Task: estimate the TASK result for MgGa2Se4 (Fd-3m) (remark: doubtful).
Answer: direction-averaged hole mass m_h (harmonic mean) 0.674 m_0

Task: estimate the PBEsol result for In2Al2As3P (Pmm2).
Answer: formation enthalpy -0.32 eV per atom

Q: What does r²SCAN give for IrSrZn2 (R3m) (-1.5% isotropic strain within the (0001) plane)?
A: The volume per atom is 21.6 A^3/atom.

Q: What does rSCAN give for MgZrRuRh (F-43m)?
A: The volume per atom is 16.1 A^3/atom.